Compound & Space group & System & Method & Result \\
\hline
In₂PAs & - & (112̄0)-oriented slab, about 10 Å thick ({110} on the underlying cubic axes) & PW91 & computed E_g 0.00 eV \\
(110)-oriented cubic SnGe surface & F4̄3m & 6.5 Å film, hydrogen-capped & DFT-PBE & electron affinity 3.73 eV \\
sinoite (Si₂N₂O) & - & (110) facet, 9.4 Å film & DFT-PBE & VBM depth below vacuum 6.82 eV \\
trigonal W₃MoN₄ & P3m1 & neutral interstitial B (Bᵢ), 32-atom cell & DFT-PBE & electronic density of states near the Fermi level (within about 0.4 eV) 0.580 states/eV per atom \\
GeBiSbTe4 & R3m & - & rVV10 & formation energy per atom -0.15 eV atom⁻¹ \\
Al & Fm-3m & Ag substituting for Al, 1 in 27 & r2SCAN+D4 & electronic density of states near the Fermi level (within about 0.4 eV) 0.327 states/eV per atom \\
cubic BAs & F-43m & (110) surface, 6.8 Å film & DFT-PBEsol & average nearest-neighbor distance 2.023 Å; slab thickness d between the centres of the outermost atoms 5.423 Å; shortest interatomic distance 1.999 Å \\
(112̄0)-oriented trigonal CdMgTe₂ surface & P3m1 & 6.9 Å film & HSE06@PBE & computed minimum vertical band gap 2.925 eV \\